Computed values

HSE06 hybrid DFT run on Eu2Zn7Al [P-4m2] (remark: doubtful) finished: DOS within ~0.2 eV of EF = 0.469 states/eV per atom, DOS spin polarization near EF = -1.44 %
DFT (PBEsol) run on Fe3Pd3Pt2Ni2 [Pm] finished: DOS within ~0.2 eV of EF = 0.947 states/eV per atom, DOS spin polarization near EF = -55.40 %, highest spin moment of any atom = 2.933 μ_B